Simulation summary

scheelite-type yttrium vanadate, Li-on-vanadium substitution, substitution level 1/8
functional: DFT (PBEsol)
M_tot per cell: 4 μB
largest on-site spin moment: 0.677 μB

Cd2Zn4S3Te3 (P3m1), In-on-Cd substitution (next to 3 S and 1 Te), substitution level 1/8
functional: PBEsol+U
remark: doubtful: the moment doesn't fit the electron count, so bands are partly filled on this k-mesh
M_tot per cell: 0.548 μB
largest on-site spin moment: 0.100 μB

strontium gallate (Ama2), N-on-O substitution (site 1 of 3), substitution level 1/24
functional: r²SCAN+D3(BJ)-ATM
M_tot per cell: 1 μB
largest on-site spin moment: 0.655 μB

Sc4CdZnO8 (F-43m), neutral missing Sc atom, supercell of 28 atoms
functional: AM05+U
M_tot per cell: 3.002 μB
largest on-site spin moment: 0.442 μB

B1 magnesia, Ni-on-Mg substitution, substitution level 1/27
functional: mBJ
M_tot per cell: 2 μB
largest on-site spin moment: 1.775 μB

Zn3Mo2O9 (P21/m), vanadium-on-Mo substitution (site 1 of 2), substitution level 1/4
functional: HSE06 hybrid DFT
remark: doubtful
M_tot per cell: 0.252 μB
largest on-site spin moment: 0.067 μB

Ti5Pt5Ge3Si2 (R3m), Au-on-Pt substitution (site 2 of 5), 20% Au-doped
functional: TASK
M_tot per cell: 1 μB
largest on-site spin moment: 0.935 μB

LuAlNb2O8 (P1), neutral missing Nb atom (5-fold site), supercell of 36 atoms
functional: r²SCAN+D3(BJ)
M_tot per cell: 5 μB
largest on-site spin moment: 1.314 μB

ScAlNb2O8 (Cm), neutral Al on the Nb site (5-fold site), supercell of 36 atoms
functional: DFT (PBEsol)
M_tot per cell: 2 μB
largest on-site spin moment: 0.917 μB

Si2Se, Bi-on-Se substitution in a sheet, substitution level 1/16
functional: DFT (PBEsol)
remark: doubtful
M_tot per cell: 0.500 μB
largest on-site spin moment: 0.165 μB

Na2Mn3Cl8 (R-3m), O-on-Cl substitution (3-fold site), substitution level 1/16
functional: PBEsol+U
M_tot per cell: 29 μB
largest on-site spin moment: 4.725 μB

Zn8S3Se2Te3 (Pm), Sb-on-Se substitution (site 2 of 2), substitution level 1/4
functional: vdW-DF
remark: doubtful
M_tot per cell: 0.332 μB
largest on-site spin moment: 0.150 μB

MgCd2Se3 (Cm), As substituting for Se (site 2 of 6), 1 in 12
functional: PBEsol+D3
remark: doubtful: the moment doesn't fit the electron count, so bands are partly filled on this k-mesh
M_tot per cell: 0.556 μB
largest on-site spin moment: 0.239 μB

La2C2N4O (C2/c), P-on-O substitution, substitution level 1/6
functional: MS0
M_tot per cell: 1 μB
largest on-site spin moment: 0.309 μB

wurtzite zinc telluride, Bi-on-Zn substitution, substitution level 1/18
functional: optB86b-vdW
remark: doubtful: the moment doesn't fit the electron count, so bands are partly filled on this k-mesh
M_tot per cell: 0.748 μB
largest on-site spin moment: 0.174 μB

CdZn7O8 (P3m1), neutral Zn vacancy (site 3 of 7), 48-atom cell
functional: EV93
remark: doubtful: the moment doesn't fit the electron count, so bands are partly filled on this k-mesh
M_tot per cell: 1.368 μB
largest on-site spin moment: 0.292 μB

Hg3Zn4S7 (I-4m2), neutral missing Hg atom (site 1 of 2), supercell of 28 atoms
functional: SOGGA
remark: doubtful
M_tot per cell: 0.393 μB
largest on-site spin moment: 0.039 μB

Cd3Zn3SSe5 (P3m1), neutral Cd vacancy (site 3 of 3), 36-atom cell
functional: DFT (PBEsol)
remark: doubtful
M_tot per cell: 0.437 μB
largest on-site spin moment: 0.085 μB

kyanite (Al2SiO5), Au-on-Al substitution (site 4 of 4), substitution level 1/8
functional: r²SCAN+rVV10
M_tot per cell: 2 μB
largest on-site spin moment: 0.972 μB

wolframite-type magnesium tungsten oxide (P2/c), Zn-on-W substitution, substitution level 1/4
functional: r2SCAN meta-GGA
M_tot per cell: 4 μB
largest on-site spin moment: 0.926 μB

Ba3Ta2O8 (R-3m), Ti-on-Ta substitution, substitution level 1/4
functional: r2SCAN meta-GGA
M_tot per cell: 1 μB
largest on-site spin moment: 0.339 μB

LaTeO4F (C2/m), neutral Te vacancy, 28-atom cell
functional: PBEsol+SOC
M_tot per cell: 1.996 μB
largest on-site spin moment: 0.829 μB
magnitude of the largest atomic orbital magnetic moment: 0.001 μB

Bi2Ge3O9 (P63/m), Re-on-Bi substitution, substitution level 1/4
functional: DFT-LDA
M_tot per cell: 2 μB
largest on-site spin moment: 1.582 μB

Si8C7Ge (F-43m), B-on-C substitution (site 2 of 2), substitution level 1/28
functional: DFT (PBEsol)
remark: doubtful
M_tot per cell: 0.459 μB
largest on-site spin moment: 0.025 μB